First-principles data

Calculations on Al,Cl-codoped t-ZrO2 (P42/nmc) with 3.12% Al on the cation sublattice and 1.56% Cl on the anion sublattice (stress-free, one quasi-random Zr31AlO63Cl cell) with DFT (PBEsol) (remark: the same calculation in r2SCAN+rVV10 missed its lab check) yield an energy above the polar orthorhombic phase (Pca2_1) of 19.6 meV per formula unit. Calculations on the reaction O-H* + InMe3 → O-InMe2* + CH4 (first ligand exchange) on hydroxylated m-ZrO2 ((-111)) with surface densities of 2.3 terminal OH, 2.3 bridging OH and 2.3 H2O per nm² (1.33 nm² cell) with rev-vdW-DF2//r2SCAN+rVV10 (remark: r2SCAN+rVV10 missed its lab check on barriers) yield a transition-state energy relative to the separated reactants of -0.24 eV and a reverse activation energy from the adsorbed products of 1.89 eV. Calculations on an O atom (bonded to 3 Ga; 3.16 Å from the defect) at interstitial H (charge +1; as a hydroxyl; nearest metals Ga at 2.4 Å, Zn at 2.6 Å, Zn at 2.6 Å, Ga at 2.6 Å and Zn at 2.7 Å) in amorphous Ga-Zn oxide (Ga:Zn = 1:1) with LAK on r2SCAN geometries (remark: such values missed their lab check; a learned potential made the glass) yield a ¹⁷O quadrupolar coupling constant C_Q of 5.67 MHz. Calculations on Ba-doped tetragonal (P42/nmc) Hf0.75Zr0.25O2 with Ba on 3.12% of cation sites and compensating vacancies on 1.56% of O sites (stress-free, one quasi-random Hf23Zr8BaO63 cell) with HSE06 on r2SCAN+rVV10 geometries (remark: the same calculation in r2SCAN+rVV10 missed its lab check; the tetragonal cell is distorted, and is tetragonal only on average) yield an energy above the polar orthorhombic phase (Pca2_1) of 45.1 meV per formula unit. With transition-state theory on RPBE with r2SCAN+rVV10's prefactor, we obtain for a single Sn adatom on Cu(100) (remark: the same calculation in r2SCAN+rVV10 missed its lab check on barriers) a hop frequency per pathway in the easiest direction at 25 °C of 130000 s⁻¹, a hop frequency per pathway in the easiest direction at 100 °C of 3.8e+06 s⁻¹, a hop frequency per pathway in the easiest direction at 250 °C of 1.8e+08 s⁻¹ and a hop frequency per pathway in the easiest direction at 400 °C of 1.5e+09 s⁻¹. Calculations on an In atom (with a share of the trapped electrons; neighbours O at 2.14, 2.18, 2.25 and 2.31 Å; nearest metal Ga at 2.71 Å; 1.82 Å from the defect) at an O vacancy (charge 0; the missing O was bonded to 1 In and 2 Ga; nearest metals Ga at 1.7 Å, In at 1.8 Å, Ga at 2.4 Å, Ga at 3.4 Å and Ga at 3.4 Å) in amorphous oxide of In and Ga in the atomic ratio 1:2 with LAK on r2SCAN geometries (remark: such values missed their lab check, which had only other elements; a learned potential made the glass; it may ionize in a larger cell) yield a quadrupole coupling constant C_Q of ¹¹⁵In of -246 MHz and an electric field gradient asymmetry parameter of 0.71. With DFT (r2SCAN), we obtain for interstitial H in amorphous In-Ge oxide (In:Ge = 5:1) (155-atom sample no. 1, Fermi level at the conduction band minimum, against ½H2) (remark: a learned potential made the glass; not checked against measurements; the trap may ionise in a larger cell) a defect formation energy at the lowest-energy site (q = -1, OH beside two trapped electrons) of 0.58 eV. Calculations on an I atom (in I3Ti; bonded to Ti; accepting an H bond from O; one of 3 alike) of the adsorbed product of the step O-H* + TiI4 → O-TiI3* + HI on TiO2(001) (anatase, hydroxylated, terminal OH at 4.7 nm⁻²) (coverage 0.78 per nm²) with r2SCAN ΔSCF on r2SCAN+rVV10 geometries (remark: its lab check passed, but had no case like this; the real surface's full reconstruction is left out; the product may have lower forms) yield an I 3d5/2 core ionization energy (relative to the vacuum level of the surface with no adsorbate, calibrated using one experimental peak) of 624.37 eV. Calculations on cubic RuSi (space group Pm-3m, No. 221) (under a constant hydrostatic pressure of 8 GPa, in shear on (110) along [001], other stresses relaxed, stress and strain counted from the hydrostatic state) with DFT (r2SCAN) (remark: past the first instability in r2SCAN) yield a Ru-Si bond length (most elongated bond of this type) under a shear strain of 14% of 2.711 Å, a Ru-Si bond length (most elongated bond of this type) under a shear strain of 17.5% of 2.777 Å, a Ru-Si bond length (most elongated bond of this type) under a shear strain of 21% of 2.847 Å, a Ru-Si bond length (most elongated bond of this type) under a shear strain of 24.5% of 2.919 Å, a Ru-Si bond length (most elongated bond of this type) under a shear strain of 28% of 2.990 Å and a Ru-Si bond length (most elongated bond of this type) under a shear strain of 31.5% of 3.062 Å. With harmonic transition-state theory on RPBE//rev-vdW-DF2, we obtain for the loss of Cl from Al(CH3CH(CH2)CH3)Cl* forming Al(CH3CH(CH2)CH3)* and Cl* over Ni2Al3(10-11) (Al-terminated) a log10 of the forward rate constant in s⁻¹ at 200 °C of 12.9, a log10 of the forward rate constant in s⁻¹ at 300 °C of 12.8, a log10 of the forward rate constant in s⁻¹ at 400 °C of 12.8 and a base-10 logarithm of the per-site reverse rate constant in s⁻¹ at 300 °C and unit coverages of 7.9. With rev-vdW-DF2//r2SCAN+rVV10, we obtain for the reaction O-H* + Al(iPr)3 → O-Al(iPr)2* + C3H8 (first ligand exchange) on α-Al2O3(0001) hydroxylated to 15.3 bridging OH/nm² (1.37 nm² cell) (remark: not checked against measurements) a reactant adsorption energy (negative if bound) of -1.42 eV, a ΔE_rxn (separated reactants → separated products) of -2.62 eV, a reaction energy ΔE at the best site sampled, with reactants and products at infinite separation of -2.78 eV, a net energy change for adsorption plus surface reaction, starting from separated reactants and excluding product desorption of -3.00 eV and a ΔE for desorption of the volatile product of 0.38 eV. Calculations on manganese interstitial at the 90° Shockley partial in cubic Si (space group Fd-3m, No. 227) (Burgers vector 1/6⟨112⟩, line along ⟨110⟩, glide plane (111), core structure: glide set, with the single-period reconstruction, one defect per 15.4 Å of line) with DFT (r2SCAN) yield a shortest interatomic distance to Mn at the core in charge state +1 of 2.36 Å, a Loewdin partial charge of the manganese atom at the dislocation core, for overall defect charge +1 of 0.86 e, a Hirshfeld magnetic moment of Mn at the dislocation core in charge state +1 of 3.50 μB, a separation between the most favourable binding site and the centre of the dislocation core in charge state +1 of 1.0 Å and a percentage excess in Voronoi volume, in the pristine core, at its preferred site in charge state +1 of 2.0 %. Calculations on the gas-phase dissociation SnCl2(NMe2)⁺ → SnCl2 + NMe2⁺ (rearranged) with ωB97M-V//ωB97X-D3(BJ) (remark: not checked against measurements; the ion is at best metastable) yield a fragmentation energy at 0 K of -1.20 eV. With harmonic transition-state theory on optB88-vdW//rev-vdW-DF2, we obtain for the reaction SiHCl3* → SiCl3* + H* on Si-terminated C54-TiSi2(111) precovered with 13.2 F per nm² (1.36 nm² cell) (remark: the same calculation in rev-vdW-DF2 missed its lab check on clean surfaces' barriers; the surface itself rearranges; the layer rearranges into a lower form than its reference; the barrier may be too high, as the path starts above the reactants' lowest state; counts from the reactant's rearranged layer; the top may be too high, as its layer is in a higher form than the reactant's; the search may have missed a lower arrangement of the layer; may include a further rebuilding of the surface; the layer is metastable; may be too fast, as any rise to the separated fragments isn't counted) a log10 of the forward rate constant in s⁻¹ at 200 °C of -10.6, a log10 of the forward rate constant in s⁻¹ at 300 °C of -6.6 and a log10 of the forward rate constant in s⁻¹ at 400 °C of -3.7. With HSE06 on r2SCAN geometries, we obtain for Sc on Ga's site at the threading edge (a-type) dislocation in GaN (space group P63mc) (Burgers vector 1/3⟨11-20⟩, line along [0001], glide plane (1-100), core structure: 8 ring, one defect per 10.4 Å of line) (remark: the same calculation in r2SCAN missed its lab check in Si; the clean core has a lower form, which was corrected for; the core shifts or is rebuilt, so it depends on the defects' spacing) a binding energy to the dislocation in charge state 0 (positive = attractive) of 1.71 eV. With RPBE//rev-vdW-DF2, we obtain for the reaction Al(N(CH3)2)2(acac)* → Al(N(CH3)2)2* + acac* on Al/Cu-terminated η2-CuAl(001) (axes b < c < a) (acac: acetylacetonate) (remark: this method puts whole depositions too far uphill) an energy of reaction with all species adsorbed separately of -0.27 eV. Calculations on a sulfur–tungsten divacancy in 2H-WS2 (space group P6_3/mmc, No. 194) (2H polytype, at the measured lattice, charge -2) with DFT (r2SCAN) (remark: the ground state's spin is unsure) yield a Bader partial charge q on one sulfur atom lying 3.9 Å from the defect center of -0.67 e, a mean Bader charge on 2 S atoms at 4.0 Å from the defect centre of -0.72 e and a mean Bader charge on 2 W atoms at 4.0 Å from the defect centre of 1.47 e. With DFT (r2SCAN), we obtain for carbon on the silicon sublattice at a threading edge dislocation with b = 1/3⟨11-20⟩ in hexagonal SiC (space group P6_3mc, No. 186) (4H polytype, Burgers vector 1/3⟨11-20⟩, line along [0001], glide plane (1-100), lowest core structure found, one defect per 10.1 Å of line) (remark: this method missed its lab check in Si; the core shifts or is rebuilt, so it depends on the defects' spacing; may not be converged with the cell's size; a better reconstructed core would probably bind less) a binding energy to the dislocation in charge state 0 (positive = attractive) of 4.14 eV. Calculations on the etch step (*O)Si(OH)3 + H2O(g) + H2O(g) → *OH + H2O(g) + Si(OH)4(g) (H2O breaking the last Si-O back bond, with a second H2O as the proton's relay; once the site has reacted with 1 H2O) on hydroxylated α-quartz SiO2(0001) (9.7 geminal silanols/nm²) (1.44 nm² cell) with HSE06-D3(BJ)//r2SCAN+rVV10 (remark: not checked against measurements) yield a pre-reaction coadsorption energy of the two molecules (negative values indicate binding) of -1.28 eV. With LAK on r2SCAN geometries, we obtain for diamond (Fd-3m) with Sn on 0.781% of the C sites (1.4×10²¹ cm⁻³) (periodic array of neutral dopants, at the undoped r2SCAN lattice, no spin-orbit coupling) (remark: not checked against measurements) an energy of the lowest VBM-derived level in the doped crystal relative to the undoped VBM of -0.547 eV, a spectral weight w of the lowest-lying state split from the VB edge of 42 %, a shift caused by doping in the second lowest of the levels split from the top of the valence band of 0.471 eV and a weight of the second-lowest split VBM level in the spectral function of 55 %. Calculations on ZrO2:Ga,V (3.12 and 3.12 cat%, respectively) in the monoclinic P21/c phase (stress-free, one quasi-random Zr30GaVO64 cell) with DFT (r2SCAN) (remark: not checked against measurements) yield an energy above the polar orthorhombic phase (Pca2_1) of -44.6 meV per formula unit. With r2SCAN ΔSCF on r2SCAN+rVV10 geometries, we obtain for a Br atom (in Br3Si; bonded to Si; one of 3 alike) of reacted SiBr4 (split into Br3Si (on O) and Br (on Hf)) on amorphous HfO2 surface at a coverage of 6.7 OH per nm² (coverage 0.84 per nm²) (remark: its lab check passed, but had no case like this; one small patch, and a learned potential made the glass; other products may be lower) a Br 3d5/2 core ionization energy (relative to the vacuum level of the surface with no adsorbate, calibrated using one experimental peak) of 74.49 eV. With LAK on r2SCAN geometries, we obtain for wurtzite CdS (P63mc) with Br on 1.39% of the S sites (2.8×10²⁰ cm⁻³) (periodic array of neutral dopants, at the undoped r2SCAN+rVV10 lattice, no spin-orbit coupling) (remark: the same calculation in HSE06 missed its lab check) an increase in the optical gap ΔEg,opt (undoped host, rigid bands, equal electron density) of 0.715 eV, an optical effective mass m*_opt from rigidly filling the undoped host's conduction band with as many electrons of 0.317 m_e and a bare plasma frequency ωp of the pristine host under rigid-band n-type doping to the same carrier density of 1.10 eV. With optB88-vdW//rev-vdW-DF2, we obtain for Ir(hfac)(CO)2 adsorbed on Ir(111) precovered with 5.0 O per nm² (1.61 nm² cell, hfac: hexafluoroacetylacetonate) (remark: the same calculation in rev-vdW-DF2 missed its lab check on clean surfaces) an adsorption energy E_ads (negative = bound) of -2.49 eV and a ΔΔE_ads vs. clean surface (positive = weaker binding) of 0.35 eV.